orthorhombic ordered Mo0.5W0.5Fe4 [Cmmm] | EAM (force field) | average volume per atom: 12.4 Å³/atom